Computed values

Calculations on Si (Fd-3m) with Zn on 3.12% of the Si sites (1.5×10²¹ cm⁻³) (periodic array of neutral dopants, at the undoped r2SCAN lattice, no spin-orbit coupling) with TASK on r²SCAN geometries (remark: the same calculation in HSE06 missed its lab check) yield a computed Eg(doped) − Eg(undoped), taken between host-like band edges of -0.297 eV.
With LAK on r²SCAN geometries, we obtain for Si-substituted rutile GeO₂ (P42/mnm) ([Si] = 1.5×10²¹ cm⁻³, 4.17% of Ge sites) (neutral dopants arranged periodically, fixed undoped r2SCAN cell, without spin-orbit interaction) (remark: the same calculation in HSE06 missed its lab check) a computed Eg(doped) − Eg(undoped), taken between host-like band edges of -0.007 eV.
Calculations on P_Se-substituted γ-InSe (R3m) at an P fraction of 3.12% on the Se site, 5.3×10²⁰ cm⁻³ (no SOC, bulk layered, periodic neutral dopants at the undoped r2SCAN+rVV10 lattice constants, 3m site beside 3 In, lower half of the layer in z) with r²SCAN on r²SCAN+rVV10 geometries (remark: the same calculation in HSE06 missed its lab check; another form is close in energy, and other methods may prefer it) yield a computed Eg(doped) − Eg(undoped), taken between host-like band edges of -0.072 eV.
With r²SCAN on r²SCAN+rVV10 geometries, we obtain for Cd_In-substituted γ-InSe (R3m) at an Cd fraction of 3.12% on the In site, 5.3×10²⁰ cm⁻³ (no SOC, bulk layered, periodic neutral dopants at the undoped r2SCAN+rVV10 lattice constants, 3m site beside 3 Se and 1 In, lower half of the layer in z) (remark: the same calculation in HSE06 missed its lab check; another form is close in energy, and other methods may prefer it) a computed Eg(doped) − Eg(undoped), taken between host-like band edges of -0.018 eV.
Calculations on InAlP₂ in the P-4m2 structure with 6.25% substitution of In by Zn (6.8×10²⁰ cm⁻³) (chemically ordered alloy, periodic neutral impurities, r2SCAN lattice of the undoped host, spin-orbit coupling neglected) with HSE06 on r²SCAN geometries (remark: this method missed its lab check) yield a computed Eg(doped) − Eg(undoped), taken between host-like band edges of -0.039 eV.
With TASK on r²SCAN geometries, we obtain for cubic BN (F-43m) doped with S on 6.25% of the N sites (5.3×10²¹ cm⁻³) (neutral dopants arranged periodically, fixed undoped r2SCAN cell, without spin-orbit interaction) (remark: the same calculation in HSE06 missed its lab check) a computed Eg(doped) − Eg(undoped), taken between host-like band edges of -0.588 eV.
Calculations on SiGe (space group F-43m) doped with 3.7×10²⁰ cm⁻³ Pb occupying 1.56% of the Ge sublattice (chemically ordered alloy, periodic neutral impurities, r2SCAN lattice of the undoped host, spin-orbit coupling neglected) with r2SCAN (remark: the same calculation in HSE06 missed its lab check) yield a computed Eg(doped) − Eg(undoped), taken between host-like band edges of -0.027 eV.
With TASK on r²SCAN geometries, we obtain for AlSb (space group F-43m) doped with 2.7×10²⁰ cm⁻³ Ge occupying 1.56% of the Sb sublattice (periodic impurity array (q = 0), undoped r2SCAN+rVV10 latt. params., w/o SOC) (remark: the same calculation in HSE06 missed its lab check) a computed Eg(doped) − Eg(undoped), taken between host-like band edges of -0.028 eV.
With r2SCAN, we obtain for GaAs:Hg (F-43m, [Hg] = 1.4×10²¹ cm⁻³, 6.25% of the Ga sublattice) (neutral dopants arranged periodically, fixed undoped r2SCAN cell, without spin-orbit interaction) (remark: the same calculation in HSE06 missed its lab check) a computed Eg(doped) − Eg(undoped), taken between host-like band edges of -0.138 eV.
Calculations on Si-doped Zn₂SnO₄ (P₄₁₂₂), 25% Si_Sn, 3.1×10²¹ cm⁻³ (neutral dopants arranged periodically, fixed undoped r2SCAN cell, without spin-orbit interaction) with r2SCAN (remark: the same calculation in HSE06 missed its lab check; other states lie between the host-like edges) yield a computed Eg(doped) − Eg(undoped), taken between host-like band edges of 0.010 eV.
Calculations on SiGe (space group F-43m) doped with 3.7×10²⁰ cm⁻³ O occupying 1.56% of the Si sublattice (ordered alloy, periodic dopants (q = 0, site sym. 3m), undoped r2SCAN cell, w/o SOC) with TASK on r²SCAN geometries (remark: not checked against measurements; another form is close in energy, and other methods may prefer it; other states lie between the host-like edges) yield a computed Eg(doped) − Eg(undoped), taken between host-like band edges of 0.107 eV.
With r2SCAN, we obtain for α-Ga2O3 (R-3c) with Nb on 3.12% of the Ga sites (1.3×10²¹ cm⁻³) (periodic array of neutral dopants, at the undoped r2SCAN lattice, no spin-orbit coupling) (remark: the same calculation in HSE06 missed its lab check; dopant states pin the Fermi level, so the carrier count is an estimate) a computed Eg(doped) − Eg(undoped), taken between host-like band edges of 0.137 eV.
With LAK on r²SCAN geometries, we obtain for Zn-site-doped ZnO (P63mc, [As]/([As]+[Zn]) = 6.25%, N_As = 2.6×10²¹ cm⁻³) (q = 0 dopants in a periodic supercell, undoped-host r2SCAN lattice parameters, site symmetry Cs, scalar-relativistic) (remark: the same calculation in HSE06 missed its lab check) a computed Eg(doped) − Eg(undoped), taken between host-like band edges of 0.494 eV.
Calculations on Si₃Ge in the P-4m2 structure with 2.08% substitution of Si by Cd (7.5×10²⁰ cm⁻³) (chemically ordered alloy, supercell of neutral dopants, mm2 dopant site with 2 Si and 2 Ge nearest neighbors, lattice constants from undoped r2SCAN, SOC not included) with HSE06 on r²SCAN geometries (remark: this method missed its lab check; another form is close in energy, and other methods may prefer it) yield a computed Eg(doped) − Eg(undoped), taken between host-like band edges of -0.337 eV.
Calculations on diamond (Fd-3m) with Sb on 3.12% of the C sites (5.5×10²¹ cm⁻³) (periodic array of neutral dopants, at the undoped r2SCAN lattice, no spin-orbit coupling) with r2SCAN (remark: the same calculation in HSE06 missed its lab check) yield a computed Eg(doped) − Eg(undoped), taken between host-like band edges of -0.543 eV.
With r²SCAN on r²SCAN+rVV10 geometries, we obtain for Ti-doped 2H-MoS₂ (P63/mmc) with 2% of Mo sites substituted (3.7×10²⁰ cm⁻³) (neutral dopants periodically arranged in the layered bulk, cell fixed to the undoped r2SCAN+rVV10 one, spin-orbit interaction omitted) (remark: not checked against measurements; its carriers just fill a band of the ordered array, and might be free in a random alloy) a computed Eg(doped) − Eg(undoped), taken between host-like band edges of -0.071 eV.
Calculations on MgZnO₂(Pmc21):In_Mg 12.5%, 2.6×10²¹ cm⁻³ (chemically ordered alloy, periodic neutral impurities, r2SCAN lattice of the undoped host, spin-orbit coupling neglected) with TASK on r²SCAN geometries (remark: the same calculation in HSE06 missed its lab check) yield a computed Eg(doped) − Eg(undoped), taken between host-like band edges of -0.674 eV.
With HSE06 on r²SCAN geometries, we obtain for BAs (space group F-43m) doped with 5.7×10²⁰ cm⁻³ C occupying 1.56% of the B sublattice (neutral dopants arranged periodically, fixed undoped r2SCAN cell, without spin-orbit interaction) (remark: this method missed its lab check) a computed Eg(doped) − Eg(undoped), taken between host-like band edges of -0.062 eV.
With LAK on r²SCAN geometries, we obtain for InAlP₂ in the P-4m2 structure with 3.12% substitution of Al by Sn (3.4×10²⁰ cm⁻³) (chemically ordered alloy, periodic neutral impurities, r2SCAN lattice of the undoped host, spin-orbit coupling neglected) (remark: not checked against measurements; other states lie between the host-like edges) a computed Eg(doped) − Eg(undoped), taken between host-like band edges of -0.006 eV.
Calculations on anatase TiO₂:F (I41/amd) with F_O on 1.56% of O sites, 9.1×10²⁰ cm⁻³ (neutral dopants arranged periodically, fixed undoped r2SCAN cell, without spin-orbit interaction) with TASK on r²SCAN geometries (remark: the same calculation in HSE06 missed its lab check) yield a computed Eg(doped) − Eg(undoped), taken between host-like band edges of 0.089 eV.
With LAK on r²SCAN geometries, we obtain for GaAs (space group F-43m) doped with 6.9×10²⁰ cm⁻³ Tl occupying 3.12% of the Ga sublattice (neutral dopants arranged periodically, fixed undoped r2SCAN cell, without spin-orbit interaction) (remark: the same calculation in HSE06 missed its lab check) a computed Eg(doped) − Eg(undoped), taken between host-like band edges of -0.055 eV.
With LAK on r²SCAN geometries, we obtain for cubic SrTiO₃ (Pm-3m) doped with Sn on 6.25% of the Ti sites (1.0×10²¹ cm⁻³) (neutral dopants arranged periodically, fixed undoped r2SCAN cell, without spin-orbit interaction) (remark: the same calculation in HSE06 missed its lab check; forms that distort the whole host were lower) a computed Eg(doped) − Eg(undoped), taken between host-like band edges of 0.079 eV.
With LAK on r²SCAN geometries, we obtain for GaAs:Tl (F-43m, [Tl] = 1.4×10²¹ cm⁻³, 6.25% of the Ga sublattice) (neutral dopants arranged periodically, fixed undoped r2SCAN cell, without spin-orbit interaction) (remark: the same calculation in HSE06 missed its lab check) a computed Eg(doped) − Eg(undoped), taken between host-like band edges of -0.105 eV.
With LAK on r²SCAN geometries, we obtain for MgZnO2 (Pmc21) with Nb on 3.12% of the Zn sites (6.6×10²⁰ cm⁻³) (ordered alloy, periodic array of neutral dopants, at the undoped r2SCAN lattice, no spin-orbit coupling) (remark: the same calculation in HSE06 missed its lab check) a computed Eg(doped) − Eg(undoped), taken between host-like band edges of 0.004 eV.